Computed values

[DFT-r2SCAN] CdGeP2 chalcopyrite, Se(Ge) defect, 1 of 8 replaced: substitution energy E_sub = 2.63 eV
[DFT-r2SCAN] Nb3Si2 (P4/mbm, #127), Cd(Nb) defect (4-fold site), 1 of 18 replaced: substitution energy E_sub = 1.50 eV
[DFT-r2SCAN] PtPd2Ni5Ge8 (Pm, #6), Li(Pd) defect (next to 6 Ge, 2 Ni and 2 Pt), 1 of 4 replaced: substitution energy E_sub = 0.51 eV
[r2SCAN+rVV10] hexagonal CrSi2, Be(Si) defect, 1 of 18 replaced (remark: doubtful: it includes the strain energy of another functional's geometry): substitution energy E_sub = 0.14 eV
[DFT-PBEsol] Zn7Se2Te5 (Cm), Br substituting for Te (site 5 of 5), 1 in 15: substitution energy E_sub = 0.77 eV
[PET-OMat-S (machine-learned potential)] TiPt2Se3Te3 (P3m1, #156), P(Te) defect (site 1 of 3), 1 of 12 replaced (remark: doubtful: it includes the strain energy of another functional's geometry): substitution energy E_sub = 0.61 eV
[PET-OMat-S (machine-learned potential)] Pd5GaP (P4/mmm, #123), Al(Ga) defect, 1 of 4 replaced: substitution energy E_sub = -0.63 eV
[DFT-r2SCAN] chalcopyrite CdSnP2 (I-42d), Ni substituting for Sn, 1 in 8: substitution energy E_sub = 1.58 eV
[DFT-HSE06] MgBi2O6 (P42/mnm, #136), Fe(Bi) defect, 1 of 8 replaced: substitution energy E_sub = 0.93 eV
[SCAN+rVV10] Ga7AlN5As3 (P1, #1), Cd(Ga) defect (site 7 of 7), 1 of 14 replaced (remark: doubtful: it includes the strain energy of another functional's geometry): substitution energy E_sub = -0.33 eV
[rev-vdW-DF2] wurtzite ZnSe (P63mc, #186), Ag(Zn) defect, 1 of 18 replaced (remark: doubtful: it includes the strain energy of another functional's geometry): substitution energy E_sub = 1.94 eV
[DFT (LDA)] Y3Pt2Ni (P21/m), Sc substituting for Y (next to 1 Ni and 6 Pt), 1 in 12 (remark: doubtful: it includes the strain energy of another functional's geometry): substitution energy E_sub = 0.11 eV
[MACE-MPA-0 (machine-learned potential)] In6Ga2As7Sb (Cm, #8), Mg(In) defect (site 2 of 6), 1 of 18 replaced: substitution energy E_sub = -0.49 eV
[DFT-HSE06] kagome-staircase Ni3V2O8, Ga(V) defect, 1 of 4 replaced (remark: doubtful: it includes the strain energy of another functional's geometry): substitution energy E_sub = 6.24 eV
[DFT-PBEsol] Sr2SbBr (R-3m, #166), Se(Sb) defect, 1 of 7 replaced (remark: doubtful): substitution energy E_sub = -1.61 eV
[r2SCAN+SOC] Ti4AuC2As (P-6m2), Cu substituting for Au, 1 in 4: substitution energy E_sub = 1.11 eV